Simulation summary

1. Au3AgSn3 in Cm, -0.5% isotropic strain within the (100) plane: r2SCAN density of states within about 0.2 eV of the Fermi level 0.351 states/eV per atom, energy relative to the unstrained cell 0.273 meV/atom, mean in-plane stress, positive in tension -0.434 GPa
2. α-titanium: WC+SOC density of states within about 0.2 eV of the Fermi level 1.172 states/eV per atom, mean Fermi velocity 2.444 10⁵ m/s
3. infinite-layer SrCuO2 in P4/mmm, +1.5% uniaxial strain along [001], other dimensions held: HSE06 density of states within about 0.2 eV of the Fermi level 0.140 states/eV per atom, energy relative to the unstrained cell 1.648 meV/atom, uniaxial stress, positive in tension 2.598 GPa
4. SrAuBi in P4/nmm: PBEsol density of states within about 0.2 eV of the Fermi level 0.235 states/eV per atom, energy relative to the P-6m2 structure 45.96 meV/atom
5. SnCd2STe2 in P-3m1, at the lattice parameters of SnGe2STe2: HSE06 density of states within about 0.2 eV of the Fermi level 0.117 states/eV per atom
6. VCrMnGe in F-43m: PBEsol (remark: doubtful) density of states within about 0.2 eV of the Fermi level 0.800 states/eV per atom, mean Fermi velocity 2.023 10⁵ m/s, spin polarisation near the Fermi level -70.37 %, largest spin moment on one atom 1.284 μB
7. CaLi2Al in P6_3/mmc: r2SCAN density of states within about 0.2 eV of the Fermi level 0.495 states/eV per atom
8. Be2SnPbBi4 in I-4, at the lattice parameters of Be2SnPbSb4: optPBE-vdW density of states within about 0.2 eV of the Fermi level 0.144 states/eV per atom
9. TiNb3CN3 in P3m1, under uniaxial strain of -1.2% in the [11-20] direction: vdW-DF3-opt2 density of states within about 0.2 eV of the Fermi level 0.430 states/eV per atom
10. AuAg in Pm-3m: WC density of states within about 0.2 eV of the Fermi level 0.268 states/eV per atom, mean Fermi velocity 13.75 10⁵ m/s
11. ZnV2S6 in C2/m: MS0 (remark: doubtful) density of states within about 0.2 eV of the Fermi level 0.468 states/eV per atom
12. TiNb3P4 in Pmm2: HSE06 density of states within about 0.2 eV of the Fermi level 0.344 states/eV per atom